Computed values

Task: estimate the HSE06 on r2SCAN+rVV10 geometries result for a (0001) slab in vacuum with 6 cation layers cleaved from bulk wurtzite AlN (space group P6_3mc) (2×2 cell (33 Å²), adsorbed ion pairs at 3 per cell, F⁻ on the positive face, H⁺ on the negative face) (remark: not checked against measurements; sensitive to the arrangement of H; the k-mesh can miss a band edge).
Answer: ionization potential of the positively poled surface 9.98 eV, ionization energy of the negative polar surface 4.45 eV, EA (positive polar face) 6.32 eV, electron affinity E_vac − EC on the side with negative bound polarization charge 0.80 eV and computed E_gap (counting any surface states) 3.6 eV

Q: What does ωB97M-V//ωB97X-D3(BJ) give for the gas-phase dissociative ionization e⁻ + HfCl3(StBu) → HfCl2(StBu) + Cl⁺ + 2 e⁻ (remark: not checked against measurements)?
A: The thermodynamic energy threshold E_thr at 0 K is 18.30 eV.